Computed values

## triclinic CsTa₂(P₃O₁₀)(PO₄)₂ (P-1)
r2SCAN meta-GGA results
average Cs Bader charge: 0.94 e
average Ta Bader charge: 3.18 e
average P Bader charge: 3.89 e
average O Bader charge: -1.49 e

## orthorhombic lanthanum rhodium germanide La₂RhGe₃ (Fmmm)
r2SCAN meta-GGA results
absorption cross section per particle volume (C_abs/V) for a small sphere immersed in water, 400 to 700 nm: 14 μm²/μm³
absorption cross section per particle volume (C_abs/V) for a small sphere immersed in water, 700 to 1350 nm: 5.0 μm²/μm³